DFT results

We ran AM05 on CaGa in Pnma and found that its density of states within about 0.2 eV of the Fermi level is 0.643 states/eV per atom.

When Ru₅Ni₃ in Im-3m is calculated with HSE06 hybrid DFT, the density of states within about 0.2 eV of the Fermi level is 0.686 states/eV per atom, the spin polarisation near the Fermi level is -7.73 % and the largest spin moment on one atom is 1.554 μB.

We ran DFT-LDA on Pd₂CuSn in P4/mmm (at 2 GPa) and found that its density of states within about 0.2 eV of the Fermi level is 0.401 states/eV per atom and its mean Fermi velocity is 6.780 10⁵ m/s.

We ran AM05 on Fe4Cd3Ge in P4/mmm and found that its density of states within about 0.2 eV of the Fermi level is 0.933 states/eV per atom, its spin polarisation near the Fermi level is -57.98 % and its largest spin moment on one atom is 2.566 μB.

We ran r2SCAN meta-GGA on Mg₃Pd₄In₂ in P-3m1 and found that its density of states within about 0.2 eV of the Fermi level is 0.333 states/eV per atom.

We ran r2SCAN meta-GGA on Ca₂SnN₂ in C2/m and found that its density of states within about 0.2 eV of the Fermi level is 0.127 states/eV per atom, its shear modulus (Hill average) is 54.22 GPa, its Young's modulus (Hill average) is 132.9 GPa, its Poisson's ratio (Hill average) is 0.226, its longitudinal speed of sound in a polycrystal is 5.827 km/s and its transverse speed of sound in a polycrystal is 3.468 km/s.

We ran r2SCAN meta-GGA on NbRu₄Al₃ in Cmmm (+1.6% (100) biaxial strain) and found that its density of states within about 0.2 eV of the Fermi level is 0.437 states/eV per atom, its energy relative to the unstrained cell is 9.619 meV/atom and its mean in-plane stress, positive in tension is 6.788 GPa.

We ran HSE06 hybrid DFT on bismuth monotelluride in F-43m (remark: doubtful) and found that its density of states within about 0.2 eV of the Fermi level is 0.765 states/eV per atom and its mean Fermi velocity is 6.656 10⁵ m/s.

When KHf2Cl6 in P-31m is calculated with r2SCAN meta-GGA, the density of states within about 0.2 eV of the Fermi level is 0.887 states/eV per atom.

When PdCo₂Sn₄ in C2/m is calculated with HISS, the density of states within about 0.2 eV of the Fermi level is 0.337 states/eV per atom.

When cubic perovskite BaMoO₃ is calculated with HSE12, the density of states within about 0.2 eV of the Fermi level is 0.278 states/eV per atom, the shear modulus (Hill average) is 109.1 GPa, the Young's modulus (Hill average) is 278.7 GPa, the elastic constant C11 is 380.2 GPa, the elastic constant C12 is 122.8 GPa and the elastic constant C44 is 97.69 GPa. Experimentally, BaMoO3 (Pm-3m) has a shear modulus of 94 GPa (cubic perovskite).

When Sc₅Pt₄Li in P4/mmm is calculated with r2SCAN meta-GGA, the density of states within about 0.2 eV of the Fermi level is 0.609 states/eV per atom.

We ran DFT (PBEsol) on TaRuCoGa in F-43m (+1% biaxial strain in the (111) plane) and found that its density of states within about 0.2 eV of the Fermi level is 0.523 states/eV per atom, its mean Fermi velocity is 2.762 10⁵ m/s, its spin polarisation near the Fermi level is 56.29 %, its largest spin moment on one atom is 0.801 μB, its magnetocrystalline anisotropy (positive for an easy axis) is 0.008 meV/atom and its magnetocrystalline anisotropy per volume (positive for an easy axis) is 0.096 MJ/m³.

When Ti₄NiAu₃ in P4/mmm is calculated with r2SCAN meta-GGA, the density of states within about 0.2 eV of the Fermi level is 1.246 states/eV per atom.

When CoAg in R-3m is calculated with DFT (PBEsol), the density of states within about 0.2 eV of the Fermi level is 1.143 states/eV per atom, the mean Fermi velocity is 3.182 10⁵ m/s, the spin polarisation near the Fermi level is -74.59 %, the largest spin moment on one atom is 1.756 μB, the magnetocrystalline anisotropy per volume (positive for an easy axis) is -1.163 MJ/m³ and the orbital moment of the most magnetic element is 0.094 μB.

When rock-salt cobalt(II) oxide in Fm-3m (-0.8% (110) biaxial strain) is calculated with DFT (PBEsol) (remark: not the ground state; doubtful), the density of states within about 0.2 eV of the Fermi level is 1.967 states/eV per atom.

We ran DFT (PBEsol) on NbV₅ in P-3m1 (uniaxially strained by -1% along [0001]) and found that its density of states within about 0.2 eV of the Fermi level is 1.584 states/eV per atom, its energy relative to the unstrained cell is 0.225 meV/atom and its uniaxial stress, positive in tension is -0.829 GPa.

When YFeIrSi₂ in I-4m2 (+1% (001) biaxial strain) is calculated with optB86b-vdW, the density of states within about 0.2 eV of the Fermi level is 0.424 states/eV per atom.

When Co₂PdSi₂ in P4/mbm is calculated with LAK, the density of states within about 0.2 eV of the Fermi level is 0.509 states/eV per atom.

When CrRh4NiAl2 in P4/mmm (on the lattice of CrRh4NiGa2) is calculated with r2SCAN meta-GGA, the density of states within about 0.2 eV of the Fermi level is 0.873 states/eV per atom, the spin polarisation near the Fermi level is -5.89 % and the largest spin moment on one atom is 2.860 μB.

When MnNi₂Al in Cmmm (constrained to the MnPt₂Al lattice) is calculated with DFT-LDA, the density of states within about 0.2 eV of the Fermi level is 0.592 states/eV per atom, the mean Fermi velocity is 3.663 10⁵ m/s, the spin polarisation near the Fermi level is -2.92 % and the largest spin moment on one atom is 3.557 μB.

We ran optB88-vdW on Ca₂NiN₂ in C2/m (+1% uniaxial deformation along [010], cell otherwise fixed) and found that its density of states within about 0.2 eV of the Fermi level is 0.379 states/eV per atom.

We ran r²SCAN+rVV10 on Nb₅W₄Ta in P4/mmm and found that its density of states within about 0.2 eV of the Fermi level is 0.809 states/eV per atom.

We ran r2SCAN meta-GGA on Pt2Co5Ni3 in P3m1 (at 20 GPa) and found that its density of states within about 0.2 eV of the Fermi level is 0.872 states/eV per atom, its spin polarisation near the Fermi level is -69.34 % and its largest spin moment on one atom is 1.981 μB.